Fe3Ga (Pm-3n), Co substituting for Fe, 1 in 24 by GGA-PBEsol => substitutional energy 0.0 eV
ordered Sn₀.₅Ge₀.₄Si₀.₁ (Cm), V_Sn× defect (site 1 of 5), 30-atom cell by LDA => electronic DOS in a window of about ±0.4 eV centered on the Fermi energy 0.244 states/eV per atom